Simulation summary

[r2SCAN meta-GGA] MoP (P-6m2), Zn diffusing by the vacancy mechanism, occupying the Mo lattice site, associated with a missing Mo atom (remark: a structure wasn't relaxed in its final electronic state): Bader charge on Zn at the saddle point = 0.70 e, local magnetic moment on Zn in the transition state = 0 μB, defect relaxation volume in the saddle-point configuration = 8.0 Å3, minimum Zn-P distance at the transition state = 2.45 Å, minimum Zn-Mo distance at the transition state = 2.99 Å